Calculated properties

TaW3 [P2/m, No. 10] was studied in GGA-PBE, where its mass density equals 18.35 g/cm^3, its mean NN distance equals 2.774 Å, its a equals 2.786 Å, its b equals 4.540 Å, its unit-cell edge length c equals 5.323 Å and its conventional unit cell angle β equals 100.1 deg. Within r²SCAN, V3Hf3C4 [P3m1, No. 156] is found to have a mass density of 9.584 g/cm^3, a mean NN distance of 2.123 Å, an a of 3.140 Å, a unit-cell edge length c of 14.94 Å and an average V-site bond length (first coordination sphere) of 2.099 Å. Within r²SCAN, C3Si [P-4m2, No. 115] is found to have a mass density of 3.328 g/cm^3, a mean NN distance of 1.693 Å, an a of 2.797 Å, a unit-cell edge length c of 4.088 Å and a ⟨d_NN⟩ (C site, 4-fold coordination) of 1.708 Å. Within r²SCAN, Cd4S2SeTe [I-4m2, No. 119] is found to have a mass density of 6.477 g/cm^3, a mean NN distance of 2.731 Å, an a of 5.711 Å, a unit-cell edge length c of 11.32 Å and a ⟨d_NN⟩ (Cd site, 6-fold coordination) of 2.850 Å. WNbO5 [I4mm, No. 107] was studied in r²SCAN, where its mass density equals 4.604 g/cm^3, its mean NN distance equals 1.874 Å, its a equals 5.249 Å, its unit-cell edge length c equals 9.341 Å and its ⟨d_NN⟩ (Nb site, 5-fold coordination) equals 1.934 Å. Experimentally, Hf (P63/mmc) has a density of 13.3 g/cm³ (α) and a = 3.188, c = 5.042 Å (hexagonal, 293 K). α-Hf was studied in GGA-PBEsol, where its mass density equals 13.64 g/cm^3, its mean NN distance equals 3.101 Å, its a equals 3.164 Å, its unit-cell edge length c equals 5.012 Å and its ⟨d_NN⟩ (Hf site, 12-fold coordination) equals 3.133 Å. Zr2Si3C5 [P3m1, No. 156] was studied in r²SCAN, where its mass density equals 4.264 g/cm^3, its mean NN distance equals 1.960 Å, its a equals 3.277 Å, its unit-cell edge length c equals 13.69 Å and its ⟨d_NN⟩ (Zr site, 4-fold coordination) equals 2.132 Å. Within r²SCAN, InPd2P [Pmn2_1, No. 31] is found to have a mass density of 8.826 g/cm^3, a mean NN distance of 2.507 Å, an a of 3.433 Å, a b of 6.363 Å, a unit-cell edge length c of 6.177 Å and a ⟨d_NN⟩ (P site, 6-fold coordination) of 2.489 Å.